the reaction ZnF* → Zn* + F* on W(110) was studied in rev-vdW-DF2 (remark: this method missed its lab check), where its activation barrier from the adsorbed reactant equals 0.04 eV.

the reaction CH3C(O)CHC(CH2)O* → CH3CCHC(CH2)O* + O* on Co/Si-terminated CoSi(100) was studied in rev-vdW-DF2 (remark: this method missed its lab check), where its activation barrier from the adsorbed reactant equals 1.34 eV.

Within r2SCAN+rVV10//rev-vdW-DF2, the reaction Al(CH3CH(CH2)CH3)(CH2CHCH2)* → Al(CH3CH(CH2)CH3)* + CH2CHCH2* on Al/Co-terminated CoAl(110) (remark: the same calculation in rev-vdW-DF2 missed its lab check; the slab's lower magnetic state isn't used) is found to have an activation barrier from the adsorbed reactant of 0.24 eV.

the reaction Mo(PhEt)2* → Mo(cyclo[C(CHCH3)CHCHCHCHCH])(PhEt)* + H* on Mo(110) precovered with 0.6 PhEt per nm² (1.75 nm² cell, PhEt: ethylbenzene) was studied in optB88-vdW//rev-vdW-DF2 (remark: the same calculation in rev-vdW-DF2 missed its lab check on clean surfaces' barriers), where its activation barrier from the adsorbed reactant equals 0.26 eV and its energy of the transition state less that on the clean surface, both relative to the gas equals 0.06 eV.